DFT results

formula & space group & case & functional & remark & result \\
\hline
transition state of the gas-phase oxidative addition Ir(hfac)(CO)2 + H2 → IrH2(hfac)(CO)2 & - & singlet path; hfac: hexafluoroacetylacetonate & ωB97X-D3(BJ) & - & H-H distance (breaking bond) 0.91 Å; H-H Mayer bond order (breaking bond) 0.59; Ir-H distance (shorter forming bond) 1.73 Å; Ir-H Mayer bond order (shorter forming bond) 0.43; Ir-H distance (longer forming bond) 1.80 Å; Ir-H Mayer bond order (longer forming bond) 0.35 \\
unsupported (110) slab of rutile GeO$_2$ (space group P42/mnm) containing 3 cation layers & - & adsorbate-free & PBEsol on r2SCAN+rVV10 geometries & not checked against measurements & surface energy (mean of both faces) 1.1 J/m²; energy relative to the bulk rutile (P42/mnm) phase 414.4 meV per cation; magnitude of the difference between its faces' vacuum levels 0.00 eV \\
Si(100)-(2×1) passivated with one H per dimer atom (two per dimer) & - & etch step (*O)(*Si)(*SiH)SiH + H2O2(g) → (*O)(*SiH)SiH(OH) + *Si(OH) (H2O2 breaking the Si-Si back bond; O inserted in one of its back bonds), A = 1.18 nm² per surface cell & HSE06-D3(BJ)//r2SCAN+rVV10 & not checked against measurements & reaction energy (from the separated reactants to the product) -4.83 eV \\
hydroxylated wurtzite ZnO(0001), with 5.6 bridging OH per nm² & - & inhibitor layer of (dimethylamino)trimethylsilane (bound by SiMe3(NMe2) + H* → SiC3H9* + C2H7N), 1.44 nm² cell & HSE06-D3(BJ)//r2SCAN+rVV10 & r2SCAN+rVV10 missed its lab check on layers' densities and losses; this layer may not form & reaction energy per added molecule (from 0 to 0.7 per nm²) -1.12 eV; reaction energy per added molecule (from 0.7 to 1.4 per nm²) -1.18 eV; reaction energy per added molecule (from 1.4 to 2.1 per nm²) -1.25 eV; reaction energy per added molecule (from 2.1 to 2.8 per nm²) -1.32 eV; reaction energy per added molecule (from 2.8 to 3.5 per nm²) 0.57 eV \\
wurtzite ZnO with Li on 25% of the cation sites and Sc on 25% of the cation sites & - & stress-free, one quasi-random Zn24Li12Sc12O48 cell, single domain & GGA-PBEsol & the same calculation in r2SCAN+rVV10 missed its lab check & piezoelectric constant d33,f of a clamped film (along c) 27.14 pm/V \\
beta-Si$_3$N$_4$ & - & P substitutional on Si adjacent to a P substitutional on Si (PSi–PSi), charge +1, spin 1/2, about C1 symmetry, nucleus: P with 4 N at 1.68 to 2.08 Å, part of the defect and with the most spin & HSE06 hybrid DFT & this charge is never the stable one; the isotropic part lacks core polarization & isotropic ³¹P hyperfine coupling a 3190 MHz; axial ³¹P hyperfine coupling b (A∥ = a + 2b) 150 MHz \\
gaseous Zn(SMe)2⁻ & - & doublet, anion of: bis(methanethiolato)zinc & ωB97X-D3(BJ) & - & Hirshfeld charge on the Zn atom -0.01 e; Hirshfeld charge on each methanethiolato ligand -0.50 e; Hirshfeld spin population on the Zn atom 0.74; lowest Hirshfeld spin population on one methanethiolato ligand 0.10; highest Hirshfeld spin population on one methanethiolato ligand 0.16 \\
D022 HfGa3 & I4/mmm & r2SCAN structure & HSE06 hybrid DFT & - & product ρλ of resistivity and mean free path (constant mean free path, along a) 14.6 ×10⁻¹⁶ Ω m²; product ρλ of resistivity and mean free path (constant mean free path, along c) 16.6 ×10⁻¹⁶ Ω m²; product ρλ of resistivity and mean free path (constant mean free path, from the conductivity's mean over directions) 15.2 ×10⁻¹⁶ Ω m² \\
bare Mo(110) versus amorphous Si3N4 with 4.3 NH2 and 4.3 NH per nm² & - & initial uptake of bis(cyclopentadienyl)dihydridomolybdenum with no inhibitor, precursor at 10 Pa & transition-state theory on r2SCAN+rVV10 (no better than guessing on published processes) & this method missed its lab check on sticking probabilities; first steps on ideal surfaces, not a film's selectivity; one patch of a glass that a learned potential made; the slab has a lower form; this approach missed its lab check on selectivity; uptake on Mo(110) may be too high & log10 of the uptake rate on Mo(110) over that on Si3N4 (150 °C) 21.8; log10 of the uptake rate on Mo(110) over that on Si3N4 (250 °C) 18.7; log10 of the uptake rate on Mo(110) over that on Si3N4 (350 °C) 16.6 \\
tetragonal (P42/nmc) HfO2 with La on 12.5% of the cation sites and compensating vacancies on 3.12% of the O sites & - & clamped to the polar phase's (111) plane at 0% biaxial strain, in its own lowest orientation, one quasi-random Hf28La4O62 cell & GGA-PBEsol & not checked against measurements; the tetragonal cell is distorted, and is tetragonal only on average; nearer to cubic than to tetragonal & mean optical permittivity 5.08 \\
interstitial molecular O$_2$ in amorphous In-Ga-Zn-O with In:Ga:Zn of 3:1:1 & - & void-adjacent site where it sits as triplet O$_2$ in charge state 0, neither O bonded to a metal & HSE06 hybrid DFT & a learned potential made the glass; not checked against measurements, and a related check on crystals missed; one site in one model & transition level below conduction band (0/-2) -0.01 eV; transition level below conduction band (0/-1) -0.19 eV; transition level below conduction band (-1/-2) 0.17 eV \\
Si-site As at the symmetric tilt grain boundary with (112) boundary plane and [1-10] tilt axis in C11b WSi$_2$ & - & 0.82 nm² per solute atom & r2SCAN meta-GGA & not checked against measurements; the solute relaxes over 1 Å off that site & segregation energy from a substitutional site in bulk WSi2 (negative if bound) (most stable site) -0.80 eV \\
Fe-doped polar orthorhombic Hf$_{0.5}$Zr$_{0.5}$O$_2$ (Pca2₁) with Fe on 12.5% of cation sites and charge-compensating vacancies on 3.12% of O sites & - & cell and ions relaxed to zero stress, single Hf$_{14}$Zr$_{14}$Fe$_4$O$_{62}$ SQS cell, single-domain state, 1 along the long axis, 3 along P measured from the fluorite phase & r2SCAN+rVV10 & not checked against measurements & elastic constant C11 309 GPa; elastic constant C22 357 GPa; elastic constant C33 356 GPa; elastic constant C23 118 GPa; elastic constant C13 85 GPa; elastic constant C12 118 GPa \\
formation of gas-phase Ni$_2$(C$_5$H$_5$)$_2$(CO)$_2$ from crystalline Ni$_2$(C$_5$H$_5$)$_2$(CO)$_2$ & - & type: molecular crystal, space group: P-1, Z (primitive): 4, model: ordered (actual crystal disordered) & r2SCAN-D4//rev-vdW-DF2 & the same calculation in rev-vdW-DF2 missed its lab check on differences between like compounds & static sublimation energy (no vibrations) 101.8 kJ/mol; sublimation enthalpy at 298 K (estimated as the static energy minus 2RT) 96.8 kJ/mol; D4 dispersion part of the static sublimation energy 61.7 kJ/mol \\
InGaZnO$_4$ in the amorphous state & - & O atom (bonded to 1 In, 1 Ga and 2 Zn; to 1 In, 1 Ga and 1 Zn without the defect; 2.59 Å from the defect) at an O vacancy holding two H (charge 0; as two H on metals; the missing O was bonded to 2 Ga and 1 Zn; nearest metals Ga at 1.9 Å, Zn at 2.1 Å, Ga at 2.5 Å, Ga at 3.1 Å and Zn at 3.4 Å) & HSE06 on r2SCAN geometries & such values missed their lab check; a learned potential made the glass & quadrupole coupling C_Q of ¹⁷O 3.95 MHz \\
methylated amorphous SiO$_2$ with 2.8 × 10¹⁴ Si-CH$_3$/cm² and 1.4 × 10¹⁴ OH/cm² (SiOCH model) & - & reaction O-H* + SiMe(NMe2)3 → O-SiMe(NMe2)2* + HNMe2 (SiMe(NMe2)3 = tris(dimethylamino)(methyl)silane), surface cell area 1.45 nm², p = 10 Pa & transition-state theory on ωB97M-V//r2SCAN+rVV10 & r2SCAN+rVV10 missed its lab check on sticking probabilities; one patch of a glass that a learned potential made; the slab may have a lower form & Arrhenius activation energy of the reaction from the adsorbed state (250 °C) 0.61 eV; log10 of the rate constant of the reaction from the adsorbed state in s⁻¹ (250 °C) 4.7; log10 of the reverse rate constant in s⁻¹ (250 °C) -2.5; log10 of the reaction probability per collision (250 °C) -6.1 \\